First-principles data

Formula & Space group & Case & Theory & Remark & Result \\
\hline
FrRb2TaTe4 & I-42m & - & r2SCAN+SOC & - & hole effective mass mh* harmonically averaged over directions 0.933 mₑ \\
Ag2Ga2S3O & No. 5 & - & optPBE-vdW & doubtful & hole effective mass mh* harmonically averaged over directions 0.389 mₑ \\
YLu3S4Te2 & No. 5 & - & DFT (r2SCAN) & - & hole effective mass mh* harmonically averaged over directions 0.349 mₑ; G_VRH 27.54 GPa; VRH Young's modulus 70.32 GPa; ΔE_mix vs. Immm Lu2S2Te and Immm Y2S2Te 1.330 meV atom⁻¹; VRH Poisson's ratio 0.277; polycrystalline longitudinal sound velocity 3.935 km/s \\
CsBrF2 & No. 194 & - & DFT (PBEsol) & doubtful & hole effective mass mh* harmonically averaged over directions 3.241 mₑ \\
Ag4Ga4Se7S & P1 & - & AK13 & - & hole effective mass mh* harmonically averaged over directions 0.542 mₑ \\
GaBiTe2 & No. 166 & - & TASK & doubtful & hole effective mass mh* harmonically averaged over directions 0.030 mₑ \\
Mg2V2O7 & No. 12 & - & DFT (r2SCAN) & - & hole effective mass mh* harmonically averaged over directions 2.252 mₑ \\
K2PtIBr3 & Amm2 & - & DFT (PBEsol) & doubtful & hole effective mass mh* harmonically averaged over directions 2.192 mₑ \\
double perovskite LiLa2NbO6 & - & - & OFR2 & doubtful & hole effective mass mh* harmonically averaged over directions 2.512 mₑ \\
K2NaSbO4 & No. 82 & - & DFT (r2SCAN) & doubtful & hole effective mass mh* harmonically averaged over directions 8.998 mₑ \\
InAlPSb & No. 156 & - & DFT (r2SCAN) & - & hole effective mass mh* harmonically averaged over directions 0.211 mₑ \\
CsRbAuP & No. 40 & - & DFT (PBEsol) & - & hole effective mass mh* harmonically averaged over directions 1.526 mₑ; G_VRH 7.03 GPa; VRH Young's modulus 18.89 GPa; VRH Poisson's ratio 0.344; polycrystalline longitudinal sound velocity 2.256 km/s \\
SrFe2O6 & P-31m & - & TASK & not the ground state; doubtful & hole effective mass mh* harmonically averaged over directions 7.175 mₑ \\
RbLiPdF6 & No. 149 & - & r2SCAN+D3(BJ)-ATM & doubtful & hole effective mass mh* harmonically averaged over directions 6.635 mₑ \\
Ca4MoW2SeO16 & No. 3 & - & DFT (r2SCAN) & - & hole effective mass mh* harmonically averaged over directions 2.503 mₑ; ΔE_mix vs. P2/c Ca2MoWO8 and P2/c Ca2WSeO8 -0.740 meV atom⁻¹ \\
Cs3Ag3P2 & No. 166 & - & PBEsol+D3(BJ) & - & hole effective mass mh* harmonically averaged over directions 1.000 mₑ \\
Li8Be4Sn3Ge & No. 215 & - & HSEsol & - & hole effective mass mh* harmonically averaged over directions 0.100 mₑ \\
Cs2CoSe2F & No. 164 & - & hybrid DFT (HSE06) & doubtful & hole effective mass mh* harmonically averaged over directions 1.259 mₑ \\
SrTeO4 & P2/c & - & DFT-LDA & - & hole effective mass mh* harmonically averaged over directions 2.538 mₑ \\
ScGa2F9 & P-3m1 & - & DFT-LDA & doubtful & hole effective mass mh* harmonically averaged over directions 2.823 mₑ \\
MgCd3Se4 & No. 215 & - & DFT (r2SCAN) & - & hole effective mass mh* harmonically averaged over directions 0.332 mₑ; ΔE_mix vs. F-43m CdSe and F-43m MgSe 1.774 meV atom⁻¹ \\
W2SeTe3 & No. 11 & - & TASK & doubtful & hole effective mass mh* harmonically averaged over directions 1.252 mₑ \\
LaYCrN4 & No. 11 & - & OFR2 & - & hole effective mass mh* harmonically averaged over directions 1.610 mₑ \\
Hf3SiO8 & No. 71 & - & DFT (r2SCAN) & - & hole effective mass mh* harmonically averaged over directions 1.714 mₑ; ΔE_mix vs. P42/mnm HfO2 and P42/mnm SiO2 112.4 meV atom⁻¹ \\
Cd6Se5Te & No. 157 & - & N12 & - & hole effective mass mh* harmonically averaged over directions 0.180 mₑ \\
Sn4Ge10SiC & P1 & - & MGGAC & doubtful: the gap is so narrow that the bands may be inverted & hole effective mass mh* harmonically averaged over directions 0.090 mₑ \\
BaCaPdO3 & No. 15 & - & DFT (r2SCAN) & doubtful & hole effective mass mh* harmonically averaged over directions 1.986 mₑ \\
Zn5Cd3S2Se4Te2 & No. 8 & - & DFT-LDA & doubtful: the gap is so narrow that the bands may be inverted & hole effective mass mh* harmonically averaged over directions 0.128 mₑ \\
AcAt3 & No. 176 & - & DFT (r2SCAN) & - & hole effective mass mh* harmonically averaged over directions 0.593 mₑ \\
TeAsCl & P3m1 & sheet, 2 layers & DFT-LDA & - & hole effective mass mh* harmonically averaged over directions 0.819 mₑ \\
FrKScAgCl6 & No. 216 & - & MS1 & - & hole effective mass mh* harmonically averaged over directions 1.038 mₑ \\
Ag4SiSe4 & No. 8 & - & HISS & doubtful & hole effective mass mh* harmonically averaged over directions 1.550 mₑ \\